optB86b-vdW predicts that a bilayer of PtSSe (S-Pt-Se from the bottom) on H-MoTe2 in AbA CbA stacking (stacking written from the bottom layer up, anion sites capitalized, lattice mismatch fully accommodated by strain) (remark: not checked against measurements) has an electrostatic potential jump from the vacuum below to the vacuum above of 225.0 mV, an interlayer shear phonon frequency with the layers treated as rigid of 18.9 cm-1 and an interlayer breathing mode of rigid layers of 23.2 cm-1.
optB86b-vdW predicts that a parallel bilayer of SnSe2 on ZrSe2 in AbC AbC stacking (sites lettered from the bottom, anions in capitals, strained to a common lattice) (remark: not checked against measurements) has an electrostatic potential jump from the vacuum below to the vacuum above of -36.2 mV, an interlayer shear phonon frequency with the layers treated as rigid of 16.4 cm-1 and an interlayer breathing mode of rigid layers of 30.5 cm-1.
HSE06-D3(BJ) on r²SCAN+rVV10 geometries predicts that a 5-layer stack of WS2 in AbA CaC AcA BaB AbA stacking (stacking listed bottom to top, anions in uppercase) (remark: not checked against measurements) has an electrostatic potential jump from the vacuum below to the vacuum above of 98.3 mV and a vertical 2D polarization (up is positive) of 0.870 pC/m.
HSE06-D3(BJ) on r²SCAN+rVV10 geometries predicts that a bilayer of WSSe (Se-W-S from the bottom) on MoSSe (Se-Mo-S from the bottom) in AbA AcA stacking (stacking written from the bottom layer up, anion sites capitalized, lattice mismatch fully accommodated by strain) (remark: not checked against measurements) has an electrostatic potential jump from the vacuum below to the vacuum above of -1487.0 mV.
HSE06-D3(BJ) on r²SCAN+rVV10 geometries gives a 180°-twisted HfSe₂ bilayer with AbC AcB stacking (under a normal load of 8 GPa, stacking sequence read from the bottom, uppercase = anion) (remark: not checked against measurements) an electrostatic potential jump from the vacuum below to the vacuum above of 68.7 mV.
rev-vdW-DF2 gives an AP-stacked MoS₂/WS₂ vdW heterobilayer (bottom → top, AbA CbC) (stacking written from the bottom layer up, anion sites capitalized, lattice mismatch fully accommodated by strain) (remark: not checked against measurements) an electrostatic potential jump from the vacuum below to the vacuum above of 34.0 mV, an interlayer shear phonon frequency with the layers treated as rigid of 15.2 cm-1 and an interlayer breathing mode of rigid layers of 31.0 cm-1.
HSE06-D3(BJ) on r²SCAN+rVV10 geometries gives a parallel bilayer of H-WTe2 on H-MoTe2 midway between AbA BcB and AbA CaC stacking (sites lettered from the bottom, anions in capitals, strained to a common lattice) (remark: not checked against measurements) an electrostatic potential jump from the vacuum below to the vacuum above of 26.4 mV.
optB86b-vdW predicts that a two-layer MoSe₂/WSSe heterostack (bottom to top: MoSe₂, then S-W-Se, on sites AbA CaC) (stacking written from the bottom layer up, anion sites capitalized, lattice mismatch fully accommodated by strain) (remark: not checked against measurements) has an electrostatic potential jump from the vacuum below to the vacuum above of 722.3 mV, an interlayer shear phonon frequency with the layers treated as rigid of 15.8 cm-1 and an interlayer breathing mode of rigid layers of 28.2 cm-1.